DFT results

Cl4 Li1 Nd1 in I4_1/a | r2SCAN+rVV10 | ΔEf -2.53 eV/atom
hafnium(IV) nitride (Hf3N4) in Pnma | DFT (r2SCAN) | ΔEf -1.85 eV/atom
ordered BaGe1.5Si0.5O5 in Pc | hybrid DFT (HSE06) | ΔEf -2.35 eV/atom
cuprous aluminate (CuAlO2) in P4_12_12 | DFT (r2SCAN) | ΔEf -2.10 eV/atom
rhenium triiodide (ReI3) in Pmmn | r2SCAN+rVV10 | ΔEf 0.08 eV/atom; vs experiment: ReI3 (phase not stated): formation enthalpy = -10 kJ/mol (single crystal, 298 K)
C1 N4 Sc3 Th1 Ti1 in C2/m | DFT (r2SCAN) | ΔEf -1.69 eV/atom
Cu1 Rb2 Se4 Ta1 in Fddd | r2SCAN+rVV10 | ΔEf -1.11 eV/atom
O14 Rb3 Ta5 in P-62m | DFT (r2SCAN) | ΔEf -2.95 eV/atom